First-principles data

Mg2PbS3O12 [P6_3/m] by PBE -> computed largest energy gap near the Fermi level 4.213 eV, computed occupied-unoccupied gap 4.213 eV
NaKSe [F-43m] by HSE06 -> computed largest energy gap near the Fermi level 2.893 eV, computed occupied-unoccupied gap 2.893 eV
In2GaAlN4 [Pm] by HSE06@PBE -> computed largest energy gap near the Fermi level 1.996 eV, computed occupied-unoccupied gap 1.996 eV
Al3InN4 [P3m1], V(Al)^{0} defect (site 1 of 3), calculated in a cell of 32 atoms by PBEsol (remark: doubtful: the moment doesn't fit the electron count, so bands are partly filled on this k-mesh) -> computed largest energy gap near the Fermi level 0.951 eV, computed occupied-unoccupied gap 0.000 eV
TiHfPb2O6 [Pmm2] by BLYP -> computed largest energy gap near the Fermi level 2.441 eV, computed occupied-unoccupied gap 2.441 eV
beta-Si3N4 [P63/m], neutral Si vacancy, 28-atom cell by r2SCAN -> computed largest energy gap near the Fermi level 3.444 eV, computed occupied-unoccupied gap 0.000 eV; vs experimental value: undoped Si3N4 (amorphous): band gap 5.0 eV (stoichiometric)
YScInN3 [P3m1], neutral Sc-on-In antisite, 24-atom cell by HSE06 -> computed largest energy gap near the Fermi level 1.976 eV, computed occupied-unoccupied gap 1.976 eV
TaNbO5 [Cm], neutral Ta vacancy, 28-atom cell by HSE06@PBE (remark: doubtful) -> computed largest energy gap near the Fermi level 1.534 eV, computed occupied-unoccupied gap 0.957 eV, cell spin magnetic moment 1 Bohr magnetons, largest local magnetic moment (spin contribution) 0.863 Bohr magnetons
AlInO3 [P6_3/mmc] by AM05 -> computed largest energy gap near the Fermi level 2.055 eV, computed occupied-unoccupied gap 2.055 eV
Ca2Sr3O5 [C2/m] by AM05 -> computed largest energy gap near the Fermi level 3.270 eV, computed occupied-unoccupied gap 3.270 eV
Ge5HfN8 [I-4] by PBE -> computed largest energy gap near the Fermi level 1.520 eV, computed occupied-unoccupied gap 1.520 eV
ZrGeSi4N8 [C2/m], Zr(Ge)^{0} defect, calculated in a cell of 56 atoms by GFN1-xTB (tight binding) -> computed largest energy gap near the Fermi level 1.212 eV, computed occupied-unoccupied gap 1.212 eV
VScSr2O6 [I4/m], Sc(Sr)^{0} defect, calculated in a cell of 30 atoms by r2SCAN -> computed largest energy gap near the Fermi level 1.635 eV, computed occupied-unoccupied gap 0.000 eV
SnSi5N8 [Pm], O substituting for N (site 4 of 8), 4.17% O by mBJ -> computed largest energy gap near the Fermi level 2.084 eV, computed occupied-unoccupied gap 0.811 eV
NbTaLiKO6 [R3], Ba(K) defect, 1 out of 4 by PBEsol -> computed largest energy gap near the Fermi level 2.224 eV, computed occupied-unoccupied gap 0.000 eV
brookite (TiO2) by GFN1-xTB (tight binding) -> computed largest energy gap near the Fermi level 2.061 eV, computed occupied-unoccupied gap 2.061 eV; vs experimental value: band gap 3.2 eV (brookite, approximate)
AlGaInScS6 [R3], Sn(Ga) defect, 1 out of 4 by PBE -> computed largest energy gap near the Fermi level 1.049 eV, computed occupied-unoccupied gap 0.000 eV
SnGe3O8 [Cmmm] by PBE -> computed largest energy gap near the Fermi level 1.220 eV, computed occupied-unoccupied gap 1.220 eV
GeSiO4 [Pc], Si(Ge)^{0} defect, calculated in a cell of 24 atoms by mBJ -> computed largest energy gap near the Fermi level 7.028 eV, computed occupied-unoccupied gap 7.028 eV
Zn2SSe [P3m1] by HSE06@PBE -> computed largest energy gap near the Fermi level 2.269 eV, computed occupied-unoccupied gap 2.269 eV
CuI [P3m1] by GFN1-xTB (tight binding) (remark: doubtful: it relaxed to a cell whose proportions differ from the given one's by over 8%) -> computed largest energy gap near the Fermi level 3.074 eV, computed occupied-unoccupied gap 3.074 eV; vs experimental value: CuI (F-43m): band gap 3.1 eV (approximate value)
Mg2C2O3Se3 [C2] by HSE06@PBE -> computed largest energy gap near the Fermi level 3.354 eV, computed occupied-unoccupied gap 3.354 eV
Sn3GeSi2N8 [Pm], V(N)^{0} defect (site 1 of 8), calculated in a cell of 28 atoms by PBE -> computed largest energy gap near the Fermi level 1.067 eV, computed occupied-unoccupied gap 0.000 eV
Pb4S3Se [R-3m], As(S) defect (site 2 of 2), 1 out of 12 by revPBE -> computed largest energy gap near the Fermi level 0.310 eV, computed occupied-unoccupied gap 0.000 eV